Calculated properties

## Tl5At3Br2 in C2/m
r2SCAN+rVV10 results
E_hull: 28 meV/atom
mass density: 7.47 g/cm³
formation energy with SOC: -0.587 eV atom⁻¹

## Hf3N in R-3c
DFT-r2SCAN results
EFG tensor eigenvalue V_zz for Hf: -20.5 ×10²¹ V/m²
EFG asymmetry parameter η at the Hf site: 0.17
abs(C_Q) for Hf: 1668 MHz
highest Hf NQR frequency: 357 MHz
EFG tensor eigenvalue V_zz for N: -0.27 ×10²¹ V/m²
EFG asymmetry parameter η at the N site: 0.00

## Fr2PaOCl5 in I4mm
r2SCAN+rVV10 results
ΔE(VB1–VB2): 0.07 eV

## cubic potassium antimonide
DFT-HSE06 results
theoretical smallest valence-to-conduction band separation at the same k-point: 1.47 eV
theoretical fundamental gap including spin–orbit effects: 1.31 eV
theoretical lowest direct energy gap with spin–orbit effects: 1.31 eV
observed: band gap 1.4 eV (cubic, p-type photocathode), band gap 1.4 eV (cubic, p-type)

## CsCe2Te6 in Amm2
r2SCAN+rVV10 results
Ce 5d partial density of states at the Fermi level per eV per Ce atom: 0.065
Ce 4f partial density of states at the Fermi level per eV per Ce atom: 1.97
Te 5s partial density of states at the Fermi level per eV per Te atom: 0.017
Te 5p partial density of states at the Fermi level per eV per Te atom: 0.28

## Ca2InGaS5 in Cmc2_1
DFT-r2SCAN results
d_NN(Ga–S): 2.22 Å
d_NN(In–S): 2.51 Å
d_NN(Ca–S): 2.84 Å

## Ag2NiCl4 in Cmmm
r2SCAN+U shifted to the HSE06 gap results
a-axis refractive index at 589 nm: 1.95
n_b(589 nm): 1.94
n_c(589 nm): 1.94

## cobalt carbonate in Pnma
r2SCAN+U results
EFG tensor eigenvalue V_zz for Co: -9.61 ×10²¹ V/m²
EFG asymmetry parameter η at the Co site: 0.17
abs(C_Q) for Co: 97.6 MHz
highest Co NQR frequency: 20.8 MHz
EFG tensor eigenvalue V_zz for C: 3.21 ×10²¹ V/m²
EFG asymmetry parameter η at the C site: 0.05